HSE06 run on MgO in Fm-3m, C_{O} center, charge +2, spin 1, about C2v symmetry, nucleus: Mg with 5 O at 2.01 to 2.14 Å and 1 C at 2.29 Å, 2.29 Å from the atom with the most spin, mean of 2 alike (remark: this charge is never the stable one; the isotropic part lacks core polarization) finished: ²⁵Mg Fermi contact term a_iso = -5.13 MHz, anisotropic ²⁵Mg hyperfine coupling constant b (A∥ = a + 2b) = -1.03 MHz